First-principles data

According to SOGGA, FeCo2S4 in I41/amd has a density of electronic states g(E) within roughly 0.4 eV on either side of the Fermi level of 0.658 states/eV per atom.